{"compound": "wurtzite GaN doped with 8.33% Gd on the cation sites", "system": "(0001) film at +3% biaxial strain, one quasi-random Ga44Gd4N48 cell", "method": "r2SCAN+rVV10", "remark": "not checked against measurements", "lattice constant a [Å]": 3.332, "lattice constant c [Å]": 5.122}
{"compound": "OH adlayer on the Si-terminated WSi2(112) surface (tetragonal phase)", "system": "1.24 nm² cell", "method": "optB88-vdW//rev-vdW-DF2", "remark": "not checked against measurements", "mean formation energy per adsorbate (0.8 per nm², against H2O(g) and H2(g)) [eV]": -1.45, "mean formation energy per adsorbate (2.4 per nm², against H2O(g) and H2(g)) [eV]": -1.44, "mean formation energy per adsorbate (4.8 per nm², against H2O(g) and H2(g)) [eV]": -1.42}
{"compound": "a free-standing (100) film of 8 cation layers cut from tetragonal (P42/nmc) Hf0.5Zr0.5O2", "system": "indexed on a 3.6 × 3.6 × 5.2 Å cell, Hf and Zr in alternate planes, with 3 × (O replaced by NH) on each face per 37 Å² cell", "method": "r2SCAN+rVV10", "remark": "not checked against measurements; it may have no barrier to the lower form; only metastable", "surface energy (mean of both faces, relative to the crystal and free NH3 and H2O at 0 K) [J/m²]": 3.04, "energy relative to the bulk monoclinic (P21/c) phase and free NH3 and H2O at 0 K [meV per cation]": 975.0, "energy above the lowest structure found for this film [meV per cation]": 31}
{"compound": "subsurface interstitial H under the Si-terminated MnP-type RhSi(011) surface", "system": "axes b < a < c, 1.3 H atoms/nm², most stable site up to 2.15 Å deep", "method": "BEEF-vdW on rescaled rev-vdW-DF2 geometries", "remark": "the same calculation in rev-vdW-DF2 missed its lab check on pure metals", "absorption energy (H taken from gaseous ½ H2, negative if exothermic) [eV]": 0.79, "energy relative to H on the surface [eV]": 0.84}
{"compound": "gas-phase reaction Al(CH3CH(CH2)CH3)2(CH3) → Al(CH3CH(CH2)CH3)(CH3)2 + CH3CHCH2", "method": "transition-state theory on PBE0-D3(BJ) with Lindemann falloff", "remark": "the same calculation in ωB97M-V missed its lab check on main-group rates", "log10 of the rate constant in s⁻¹ (300 °C, in 100 Pa of N2)": -0.6}
{"compound": "the reaction H2* + Cl* → HCl* + H* on Ru/Si-terminated CsCl-type RuSi(110)", "method": "r2SCAN+rVV10//rev-vdW-DF2", "remark": "the same calculation in rev-vdW-DF2 missed its lab check", "activation barrier from the separately adsorbed reactants [eV]": 0.84}
{"compound": "In-Ga-O in the amorphous phase (In:Ga at. ratio 1:5)", "system": "O atom (neighbours Ga at 1.85 Å (which has 4 O), Ga at 1.99 Å (5 O), In at 2.15 Å (6 O); 2.32 Å from the defect) at interstitial H (charge -1; as H on metal; nearest metals Ga at 1.6 Å, Ga at 2.0 Å, Ga at 2.4 Å, In at 3.1 Å and Ga at 3.2 Å)", "method": "LAK ΔSCF on r2SCAN geometries", "remark": "not checked against measurements; a learned potential made the glass; usually not the lowest form at this charge; without the cell's charged background, about 0.2 eV higher per unit of positive charge", "core-level O 1s binding-energy shift (relative to its element's mean in the defect-free film) [eV]": -1.23}
{"compound": "InGaZnO4 (amorphous)", "system": "Ga atom (bonded to 4 O; 3.20 Å from the defect) at an O vacancy holding one H (charge +1; as H on metal; the missing O was bonded to 3 In; nearest metals In at 2.0 Å, In at 2.1 Å, In at 2.3 Å, Zn at 3.1 Å and In at 3.1 Å)", "method": "HSE06 on r2SCAN geometries", "remark": "such values missed their lab check; a learned potential made the glass", "quadrupole coupling C_Q of ⁷¹Ga [MHz]": -16.6}
{"compound": "HfF4 adsorbed on hydroxylated α-Al2O3(0001), with 15.3 bridging OH per nm²", "system": "coverage 0.73 per nm², intact", "method": "r2SCAN+rVV10", "shortest bond from adsorbate Hf to surface O [Å]": 2.37, "shortest hydrogen bond (O-H···F, from the surface's H to the acceptor) [Å]": 1.71, "largest change in Hf-F bond length on adsorption [Å]": 0.093}
{"compound": "polar orthorhombic (Pca21) HfO2 with Ba on 3.12% of the cation sites and compensating vacancies on 1.56% of the O sites", "system": "(001) film at -3% biaxial strain, one quasi-random Hf31BaO63 cell, uniform polarization reversal with the polar and spacer layers swapping roles", "method": "r2SCAN+rVV10", "volume per cation site (at the transition state) [Å³]": 32.11, "calculated band gap (at the transition state) [eV]": 4.57}
{"compound": "amorphous 3:1:1 indium-gallium-zinc oxide", "system": "98 O atoms, defect-free, quenched sample 4", "method": "DFT-r2SCAN", "remark": "not checked against measurements; a learned potential made the glass", "mean initial-state O 1s binding-energy shift (of the 11 bonded to 3 In and 1 Ga, relative to the mean of all) [eV]": 0.24, "mean initial-state O 1s binding-energy shift (of the 12 bonded to 3 In and 1 Zn, relative to the mean of all) [eV]": 0.05, "mean initial-state O 1s binding-energy shift (of the 12 bonded to 4 In, relative to the mean of all) [eV]": 0.00, "mean initial-state O 1s binding-energy shift (of the 3 bonded to 1 In, 1 Ga and 1 Zn, relative to the mean of all) [eV]": -0.15}
{"compound": "reaction MoO2Br2(g) + 3/2 Si2H6(g) → Mo(s) + SiBr2(g) + 2 SiO(g) + 9/2 H2(g)", "method": "r2SCAN+rVV10//rev-vdW-DF2", "remark": "this method missed its lab check, putting depositions too far uphill", "electronic reaction energy [eV]": 3.84, "reaction free energy with each gas at 1 bar (200 °C) [eV]": 0.64, "reaction free energy with each gas at 1 bar (300 °C) [eV]": 0.03, "reaction free energy with each gas at 1 bar (400 °C) [eV]": -0.58}
{"compound": "initially bare Si(100), with buckled dimers (p(2×2)), after adsorbing 1.7 H per nm²", "system": "reaction H(g) → H(surface), 1.18 nm² cell", "method": "HSE06//r2SCAN+rVV10", "remark": "r2SCAN+rVV10 missed its lab check on metals", "mean reaction energy (from zero up to this coverage) [eV]": -3.32}
{"compound": "(Lu, Nb) co-doped monoclinic ZrO2 (P21/c) with 6.25% Lu and 6.25% Nb on the cation sites", "system": "stress-free, one quasi-random Zr28Lu2Nb2O64 cell", "method": "DFT-HSE06", "remark": "not checked against measurements", "calculated band gap (counting any defect levels) [eV]": 4.65}
{"compound": "the reaction Ni(CH2CHCH2)Cp(g) + SiH2I2(g) → NiSi(s) + 8/5 CpH(g) + 1/5 H2(g) + 2 HI(g)", "method": "CCSD(T) with measured sublimation enthalpies and rev-vdW-DF2's formation energy of the solid", "reaction enthalpy at 298 K [eV]": 0.15}
{"compound": "reaction HF + Sc(OH)2(OScF(OH)(H2O))(H2O) → ScF2(OH)(H2O) + Sc(OH)3(H2O) in water", "system": "undissociated molecules at 1 mol/L in pure water, no explicit solvent", "method": "ωB97M-V/SMD//B3LYP-D4", "remark": "checked against only a few measurements; the continuum hydrates HF too weakly", "Gibbs energy of reaction at 25 °C [kJ/mol]": -32.3, "electronic energy of reaction [kJ/mol]": -14.3}